First-principles data

1. SrSbO₂Cl (110) surface in P2₁/m, 10.5-Å-thick slab: WC ionization potential 5.82 eV
2. SrMg₂F₆ (11-20) surface in P-31m, 10.5-Å-thick slab: BLYP ionization potential 8.29 eV